crystal & system & functional & remark & bond distance R(Sb–O) [Å] & bond distance R(Sb–Cl) [Å] & adsorbate–surface Sb–O bond length [Å] & height above the topmost non-hydrogen atom of the adsorbate-free surface [Å] \\
\hline
α-cristobalite SiO$_2$(101) surface with 4.9 single silanol groups per nm² & Sb atom (in ClHOSb; bonded to O and Cl, and to O of the surface) of the adsorbed product of the step O-SbCl2* + H2O → O-SbCl(OH)* + HCl (earlier: SbCl3 binds at O-H and loses Cl as HCl), surface coverage 0.61 nm⁻² & r2SCAN+rVV10 & the product may have lower forms & 1.97 & 2.35 & 1.94 & 1.4 \\